formula; symmetry; case; functional; remark; surface energy per unit area [J m⁻²]
NiCuAl₂; P4/mmm; (110) face, thickness t = 8.2 Å; SCAN+rVV10; doubtful: it includes the strain energy of another functional's geometry; 1.8
Sn4PSe3; I4/mmm; (100) surface, 8.7 Å film; HSE06; doubtful: it includes the strain energy of another functional's geometry; 0.2
Sr₂Ir₂CuSi₃; Amm2; (010) face, thickness t = 10.5 Å; r2SCAN; -; 1.3
SrNiAl₂; Cmcm; (001) face, thickness t = 10.7 Å; PBEsol; -; 1.3
TlTaSe3; Pnma; (010) surface, 3.6 Å film; PBEsol; -; 0.3
YPdGe2; Cmcm; (001) surface, 6.4 Å film; SevenNet-l3i5 (machine-learned potential); -; 0.8
Be₂Pr₂GeO₇; P4̄2₁m; (100) face, thickness t = 3.8 Å; r2SCAN; not the ground state; 1.3
PbTe₂; I4/mcm; (100) face, thickness t = 6.9 Å; MS1; doubtful: it includes the strain energy of another functional's geometry; 0.2